r²SCAN gives monoclinic Ga3 Ge1 Mg6 Si2 in C2 (-0.8% (001) biaxial strain) a lowest optical-branch frequency at the BZ center (negative for an imaginary mode) of 84.34 cm⁻¹.
PET-MAD-S 1.6 (machine-learned potential) gives tetragonal Cd1 S1 Te4 Zn4 in I-4 (remark: without LO-TO splitting) a top zone-centre optical mode of 278 cm⁻¹.
GGA-PBEsol gives orthorhombic Mg2 N3 Ta1 in Cmc21 (remark: without LO-TO splitting) a top zone-centre optical mode of 848 cm⁻¹.
MS-PBEl predicts that tetragonal Fe4 Ga3 in I4/mmm (constrained to the Fe4Al3 lattice) has an average DOS within approximately ±0.2 eV of the Fermi level of 0.433 states/eV per atom, a spin polarisation in the vicinity of the Fermi level of -12.01 % and a largest on-site spin moment of 2.532 μ_B.
PET-OMAD-S (machine-learned potential) predicts that tetragonal Ca1 Li1 Pb1 in I4/mmm (remark: without LO-TO splitting) has a top zone-centre optical mode of 365 cm⁻¹.
r²SCAN gives MgYSc2O in P4/mmm a phonon-limited in-plane resistivity ρab at 300 K of 35.00 μΩ-cm, a phonon-limited resistivity along the c axis at 300 K of 35.14 μΩ-cm, an electron-phonon coupling parameter of 0.278 and an electron mean free path at 300 K of 6.521 nm.
GGA-PBEsol predicts that cubic Ag1 Ba1 Pd1 Sr1 in F-43m has a volume of 28 Å³ per atom.
HSE06 gives tetragonal Cs2 F5 Mo1 in P4/mmm (+0.75% (001) biaxial strain) (remark: not the ground state) a lattice parameter a of 6.807 Å, a unit cell dimension c of 4.161 Å, a density of 3.934 g/cm³, an average nearest-neighbor distance of 2.333 Å, a minimum distance from F to its nearest neighbors of 2.036 Å and a longest F–X distance (X = first-shell neighbor) of 2.081 Å.